DFT results

thallium lead hafnium sulfide Tl$_{2}$PbHfS$_{4}$ (C2/c), point defect Hf$_\text{i}$[0], 32-atom cell, μ$_{i}$ = μ$_{i}$(pure element) / r²SCAN / formation energy: 1.98 eV
gold indium chromium sulfide AuInCr$_{4}$S$_{8}$ (F$\bar{4}$3m), point defect V$_\text{Cr}$[0], 28-atom cell, μ$_{i}$ = μ$_{i}$(pure element) / HSE (remark: doubtful: it includes the strain energy of another functional's geometry) / formation energy: 5.49 eV
Ag-Al compound Ag$_{2}$Al$_{5}$ (I4/mmm), point defect N$_\text{i}$[0], Ag-rich case, periodic cell with 35 atoms / r2SCAN+rVV10 (remark: doubtful: it includes the strain energy of another functional's geometry) / formation energy: -1.23 eV
K2Na2SSe (P4mm), neutral H interstitial, 24-atom cell, from the pure elements / r2SCAN+D4 / formation energy: 1.82 eV
ScSeS (P$\bar{1}$), point defect V$_\text{Sc}$[0], 36-atom cell, μ$_{i}$ = μ$_{i}$(pure element) / GGA-PBEsol / formation energy: 7.05 eV
Ge$_{4}$Bi$_{3}$InTe$_{10}$ (Pm), point defect V$_\text{Ge}$[0] (site 2 of 4), 36-atom cell, μ$_{i}$ = μ$_{i}$(pure element) / r²SCAN (remark: doubtful: it includes the strain energy of another functional's geometry) / formation energy: 0.67 eV
NiAu2In (P4/mmm), neutral In-on-Ni antisite, 32-atom cell, from the pure elements / r2SCAN+rVV10 / formation energy: 0.48 eV
ScTi2Al4 (I4/mmm), neutral Ti vacancy, 28-atom cell, from the pure elements / LDA (remark: doubtful: it includes the strain energy of another functional's geometry) / formation energy: 2.62 eV
BaMgZn2Al2 (P-3m1), neutral Zn interstitial, 24-atom cell, from the pure elements / r2SCAN+D3(BJ)+SOC / formation energy: 0.78 eV
copper zinc oxide Cu$_{2}$ZnO$_{4}$ (R3m), point defect V$_\text{O}$[0] (site 2 of 4), 28-atom cell, μ$_{i}$ = μ$_{i}$(pure element) / r²SCAN / formation energy: 0.26 eV
In$_{3}$Ga$_{5}$P$_{2}$As$_{6}$ (C2), point defect V$_\text{Ga}$[0] (site 4 of 4), 32-atom cell, μ$_{i}$ = μ$_{i}$(pure element) / PET-OMat-S (machine-learned potential) / formation energy: 3.02 eV
Pd-Au-In compound PdAu$_{5}$In$_{2}$ (Pbam), point defect V$_\text{Au}$[0] (site 2 of 3), 32-atom cell, μ$_{i}$ = μ$_{i}$(pure element) / r²SCAN / formation energy: 0.16 eV
TiHfTaSe6 (P3m1), neutral Se vacancy (site 4 of 6), 36-atom cell, from the pure elements / rev-vdW-DF2 (remark: doubtful: it includes the strain energy of another functional's geometry) / formation energy: 2.75 eV
In$_{6}$GaPAs$_{6}$ (P1), point defect Ga$_\text{As}$[0] (site 3 of 6), 42-atom cell, μ$_{i}$ = μ$_{i}$(pure element) / LDA (remark: doubtful: it includes the strain energy of another functional's geometry) / formation energy: 1.70 eV
Nb4Mn3Fe (Pmmm), neutral H interstitial, 32-atom cell, from the pure elements / vdW-DF (remark: doubtful: it includes the strain energy of another functional's geometry) / formation energy: 0.33 eV
InCuGa2O4 (C2/m), neutral Cu vacancy, 32-atom cell, from the pure elements / GGA-PBEsol / formation energy: 0.27 eV